DFT results

1. tetragonal CdNbPd₂ (P4/mmm): HSE06 E_f -0.46 eV per atom
2. tetragonal Ti₄IrAg (P4/mmm): LDA (VWN) theoretical energy band gap 0.00 eV
3. Cd2ZnO3 (Cc): SevenNet-0 (machine-learned potential) (remark: without LO-TO splitting) maximum zone-center phonon frequency (no LO-TO splitting) 481 cm⁻¹
4. hexagonal CsY₂TlTe₄ (P-6m2): PBEsol softest optical mode frequency at q = 0 (negative if unstable) 31.91 cm⁻¹, average high-frequency dielectric constant 8.432, n_avg (long-wavelength limit, mean over directions) 2.904
5. trigonal Ga₂PAs (P3m1), +3.38% shear deformation between [11-20] and [1-100]: MACE-MPA-0+D3(BJ) (machine-learned potential) energy relative to the unstrained structure 2.771 meV per atom, τ 1.210 GPa
6. monoclinic Mg₂Zn₃HgO₆ (C2): WC theoretical energy band gap 0.39 eV
7. cubic MgPtPdSn (F-43m), in the MgPtPdAl lattice: HSE06 N(E) within ~0.2 eV of EF 0.257 states/eV per atom, average electron speed at the Fermi level 12.58 10⁵ m/s
8. rhombohedral TaMo₆ (R-3m): r2SCAN (remark: without LO-TO splitting) maximum zone-center phonon frequency (no LO-TO splitting) 234 cm⁻¹
9. monoclinic In₄TeSeS₂ (Cm): r2SCAN+D3(BJ) average electron effective mass 0.15 m_e
10. MgVAsO2F8 (Cm), on the lattice of MgNbVO2F8: DD-RSH-CAM theoretical direct band gap 7.978 eV
11. monoclinic GaVO₄ (P2/c): HSE06 theoretical energy band gap 2.84 eV
12. AuCd-type MoPt, +3.6% shear deformation between [010] and [001]: HISS (remark: without LO-TO splitting) maximum zone-center phonon frequency (no LO-TO splitting) 241 cm⁻¹
13. cubic MnCo₂ (Fd-3m): r2SCAN+rVV10 N(E) within ~0.2 eV of EF 0.817 states/eV per atom, spin polarisation of the electronic states near the Fermi level -64.93 %, largest atomic spin magnetic moment 3.797 μB
14. orthorhombic CaLaPdZn₂ (Imm2), (100) biaxial strain, ε = +2.4%: r2SCAN maximum distance from La to its first-shell neighbors 3.887 angstrom, lattice strain perpendicular to the (100) planes -1.740 %
15. tetragonal Y₈Si₅C (I-4), (001) biaxial strain, ε = +2.4%: PET-OMat-S (machine-learned potential) energy relative to the unstrained structure 12.98 meV per atom, half-trace of the in-plane stress tensor (compression negative) 3.519 GPa
16. NaAcSeTe (R3m): PBEsol theoretical direct band gap 2.365 eV
17. rhombohedral In₄Se₃S (R3m), (0001) biaxial strain, ε = -1%: r2SCAN+D3(BJ) cell parameter a 3.945 angstrom, unit-cell edge length c 50.51 angstrom, crystal density 5.328 g/cm3, mean nearest-neighbour (NN) spacing 2.604 angstrom, shortest S–X distance (X in the first shell) 2.540 angstrom, maximum distance from S to its first-shell neighbors 2.540 angstrom
18. orthorhombic Pb₂Sb₂O₄BrCl (Amm2), +0.8% axial strain in the [001] direction: HSE06 theoretical energy band gap 2.87 eV
19. tetragonal YNiSiN (P4/nmm), in the LaNiSiN lattice: PBEsol phonon-limited basal-plane resistivity at 300 K 31.66 uOhm cm, e-ph resistivity at 300 K (I ∥ c) 66.77 uOhm cm, dimensionless electron–phonon coupling λel-ph 0.458, electron mean free path (EMFP) at 300 K 4.532 nm
20. tetragonal Mg₂Mn₂SeTe₃ (P-4m2), in the Mg₂Zn₂SeTe₃ lattice: HSE06 largest atomic spin magnetic moment 4.580 μB
21. tetragonal W₂Rh₂CuAl₃ (P4mm), in the W₂Ag₂CuAl₃ lattice: PBEsol bulk resistivity at room temperature 57.7 uOhm cm
22. monoclinic La₃YLu₂Se₃S₃ (Cm): PET-MAD-S 1.6 (machine-learned potential) B0 81 GPa
23. tetragonal LaRu₂Si₂B (P4/mmm): r2SCAN E_f -0.70 eV per atom
24. Rb2ZrBr5I (I4mm): HSE06 theoretical direct band gap 3.400 eV